Simulation summary

Ge substituting for N in Ca2NCl (R-3m) (1 in 7) was studied in MACE-MPA-0+D3(BJ) (machine-learned potential), where its energy of substitution equals 3.41 eV.

A Se substitutional on Sb in Al1 As1 Ga1 Sb1 (R3m) (1/7 substitution) was studied in PET-MAD-S 1.6 (machine-learned potential), where its energy of substitution equals -0.67 eV.